Simulation summary

| compound | symmetry | case | method | result |
|---|---|---|---|---|
| W4Ge3Si5 | Amm2 | Al substituting for Si (next to 3 Ge, 2 Si and 5 W), 20% Al | MS2 | near-Fermi-level density of states (DOS, window half-width ≈ 0.4 eV) 0.252 states/eV per atom |
| CoPd | P3m1 | Ir substituting for Co (site 3 of 3), 16.7% Ir | PBEsol+SOC | near-Fermi-level density of states (DOS, window half-width ≈ 0.4 eV) 1.182 states/eV per atom; M_tot per cell 11.4 μ_B; maximum atom-resolved spin moment 1.977 μ_B; magnitude of the largest atomic orbital magnetic moment 0.116 μ_B |
| Al₄CoCu₂ | #12 | point defect Ni_Cu, substitution level 1/10 | HSE | near-Fermi-level density of states (DOS, window half-width ≈ 0.4 eV) 0.319 states/eV per atom |
| A15 PdV₃ | #223 | point defect Ca_V, 16.7% Ca-doped | GGA-PBEsol | near-Fermi-level density of states (DOS, window half-width ≈ 0.4 eV) 1.213 states/eV per atom; spin polarization near EF 4.05 %; M_tot per cell 0.969 μ_B; maximum atom-resolved spin moment 1.238 μ_B |
| Nb₂Ru₃Ti | #123 | - | DFT-LDA | near-Fermi-level density of states (DOS, window half-width ≈ 0.4 eV) 0.939 states/eV per atom |
| Co3NiSi2 | Pmn21 | neutral Ni-on-Si antisite (next to 8 Co and 2 Ni), 24-atom cell | HSE | near-Fermi-level density of states (DOS, window half-width ≈ 0.4 eV) 0.215 states/eV per atom; spin polarization near EF 6.76 %; M_tot per cell 17.82 μ_B; maximum atom-resolved spin moment 1.784 μ_B |
| AlCu₄GaScTi | #123 | - | GGA-PBEsol | near-Fermi-level density of states (DOS, window half-width ≈ 0.4 eV) 0.318 states/eV per atom |
| AlY₆Zn₅ | #65 | - | optPBE-vdW | near-Fermi-level density of states (DOS, window half-width ≈ 0.4 eV) 0.854 states/eV per atom |
| BiSc₅Se₄ | #71 | - | GGA-PBEsol | near-Fermi-level density of states (DOS, window half-width ≈ 0.4 eV) 0.569 states/eV per atom |
| Pt₂SSe₂Te | #6 | point defect Seᵢ (q = 0), supercell size: 24 atoms | r²SCAN | near-Fermi-level density of states (DOS, window half-width ≈ 0.4 eV) 0.241 states/eV per atom |
| Pt7Cu | Fm-3m | Bi substituting for Cu, 1 in 4 | r2SCAN+rVV10+SOC | near-Fermi-level density of states (DOS, window half-width ≈ 0.4 eV) 1.028 states/eV per atom |
| As₃Ca₃Cu₆P₂Sb | #157 | - | HSE | near-Fermi-level density of states (DOS, window half-width ≈ 0.4 eV) 0.501 states/eV per atom |
| CaZnPtGe2 | I-4m2 | Ti substituting for Ca, 1 in 5 | HSE | near-Fermi-level density of states (DOS, window half-width ≈ 0.4 eV) 0.230 states/eV per atom |
| Fe2Co | I4/mmm | neutral Fe vacancy, 27-atom cell | r²SCAN | near-Fermi-level density of states (DOS, window half-width ≈ 0.4 eV) 0.432 states/eV per atom; spin polarization near EF -40.83 %; maximum atom-resolved spin moment 3.004 μ_B |
| Ba₂IrO₆ | #186 | point defect V_Ba (q = 0) (site 1 of 2), supercell size: 54 atoms | GGA-PBEsol | near-Fermi-level density of states (DOS, window half-width ≈ 0.4 eV) 0.546 states/eV per atom |
| Sc12Ir2Te3Se | P-6 | - | GGA-PBEsol | near-Fermi-level density of states (DOS, window half-width ≈ 0.4 eV) 1.030 states/eV per atom; mixing enthalpy with respect to P6̄2m Sc₆IrTe₂ and P6̄2m Sc₆IrSe₂ 5.980 meV atom⁻¹ |